Computed values

According to DFT-PBEsol, the strontium nitride iodide(11-20) surface (R-3m) (d_slab = 5.9 Å) has an electron affinity of 2.45 eV.

According to DFT-PBE, the B20 ruthenium monosilicide(001) surface (d_slab = 11.7 Å) has an E_vac − E_F of 4.62 eV.

At the DFT-PBEsol level, a Cd substitutional on Al (CdAl) (next to 6 Al, 2 Ir and 6 Pt) in Ir-Pt-Ni-Al compound IrPt2NiAl4 (Pmm2) (x_Cd = 6.25%) shows a density of electronic states g(E) within roughly 0.4 eV on either side of the Fermi level of 0.360 states/eV per atom.

At the DFT-r2SCAN level, Sr substituting for Y in MgYAg (P31m) (1 in 9) shows a substitution energy of 0.47 eV.

At the PBE+D3(BJ) level, the Ga2BAsSb2(100) surface (Imm2) (d_slab = 4.0 Å) (remark: doubtful: it includes the strain energy of another functional's geometry) shows an E_surf of 0.56 J m⁻².

At the DFT-PBEsol level, a 2D sheet of ordered Sn0.5Ge0.5Se0.5Te0.5 (Pmc2_1) (layer count 1) (remark: doubtful) shows an IP of 4.28 eV.

At the revPBE level, a (100) slab of HfIrSi2 (hafnium iridium silicide) (Pmn2_1) (d_slab = 8.1 Å) shows a density of electronic states g(E) within roughly 0.2 eV on either side of the Fermi level of 0.438 states/eV per atom.

According to PBE+D3(BJ), a 2D sheet of diantimony tritelluride (R-3m) (3-layer stack) has an IP of 4.56 eV.

At the DFT-r2SCAN level, the ordered Ge0.5Si0.5O2(110) surface (C222_1) (d_slab = 15.0 Å) shows an IP of 8.61 eV.

At the DFT-r2SCAN level, Si6CSn5 (Cm) shows a computed E_gap of 0.00 eV.

At the DFT (LDA) level, a sheet of HfZrSe4 (C2/m) (1 layer) shows an IP of 5.64 eV.

At the DFT (LDA) level, a Sb substitutional on Mo (SbMo) in Mo3InSe3 (molybdenum indium selenide) (P6_3/m) (sublattice concentration 1/12) shows a computed maximum gap around the Fermi energy of 0.361 eV and a computed electronic gap between occupied and empty levels of 0.000 eV. Measurements on undoped Mo3InSe3 (P63/m) find a band gap of 0 eV (a metal, no gap).

According to r2SCAN+rVV10, Ta2NbC2Si (I4mm) has a computed E_gap of 0.00 eV.

At the PBE+D3(BJ) level, a 2D sheet of Mo3ReS8 (molybdenum rhenium sulfide) (Cm) (layer count 1) shows an average distance from each atom to its closest neighbor of 2.393 Å, a vertical distance between the top and bottom atoms of 3.296 Å, an a-axis lattice constant of 6.254 Å and a cell length b of 10.94 Å.

At the PBE+D3(BJ) level, a 2D sheet of ordered In0.5Ga0.5S0.5Se0.5 (R3m) (2-layer stack) shows an average distance from each atom to its closest neighbor of 2.508 Å, a vertical distance between the top and bottom atoms of 13.04 Å and a mean interlayer d-spacing of 8.021 Å.

According to DFT-PBEsol, Al5InAs6 (Cm) has a mean bond length at the As site for 4-fold coordination of 2.489 Å.

At the DFT-PBE level, a (100) slab of Pt2InAs (platinum indium arsenide) (Pmn2_1) (d_slab = 5.5 Å) shows a density of electronic states g(E) within roughly 0.2 eV on either side of the Fermi level of 0.508 states/eV per atom.

According to DFT-r2SCAN, CaGaGeH (P3m1) has a computed maximum gap around the Fermi energy of 0.722 eV and a computed electronic gap between occupied and empty levels of 0.722 eV.

According to DFT-PBE, YLuAl2O6 (R32) (remark: doubtful) has a conduction-band effective mass of 0.63 m_e.

According to DFT-PBEsol, a Sr substitutional on Lu (SrLu) in LuH3O3 (P6_3) (sublattice concentration 1/4) (remark: doubtful: the moment doesn't fit the electron count, so bands are partly filled on this k-mesh) has a total magnetization of the cell of 0.705 Bohr magnetons and a maximum spin magnetic moment on a single atom of 0.059 Bohr magnetons.

At the DFT-PBEsol level, a (110) slab of magnesium chromate(VI) (I4_1/amd) (d_slab = 9.4 Å) (remark: doubtful) shows an IP of 7.65 eV.

According to PBE+D3(BJ), TiPtSe4 (titanium platinum selenide) (P-3m1) has a density of electronic states g(E) within roughly 0.4 eV on either side of the Fermi level of 0.311 states/eV per atom.

At the DFT (LDA) level, Mo2SSe3 (C2/m) shows an atomic volume of 19.1 Å³/atom.

At the DFT-PBEsol level, the Ti-Mo-Co compound TiMoCo (Ima2) (remark: without LO-TO splitting) shows a maximum zone-center phonon frequency (no LO-TO splitting) of 353 1/cm.